Computed values

Crystal & Space group & System & Theory & Result \\
\hline
Zn2Cl3Br & Pmm2 & S substituting for Cl (site 3 of 3), 1 in 12 & HSE06+D3 & length of lattice vector a 3.716 angstrom; b-axis lattice constant 3.790 angstrom; lattice parameter c 11.21 angstrom; average of the 2 shortest interatomic distances from the doping site 2.306 angstrom; relative change in volume per atom 0.165 % \\
(1 1 1)-oriented Fe₃Ge surface & Pm3̄m, no. 221 & 4.2 Å thick & GGA-PBEsol & electron work function 4.8 eV \\